Calculated properties

Cd4TeSSe2 [P3m1], 2 + 2 superlattice; DFT (PBEsol); volume 28.8 Å³/atom
Cr2Ti2CN3 [Cmmm], 1 + 1 superlattice; DFT (PBEsol); calculated band gap 0.00 eV